Computed values

Compound; Symmetry; Theory; Remark; HfNbTi₂O₈–HfNbGe₂O₈ mixing energy (P422 endmembers as reference) [meV atom⁻¹]
HfNbTiGeO8; P222; rev-vdW-DF2; doubtful: it includes the strain energy of another functional's geometry; -23.10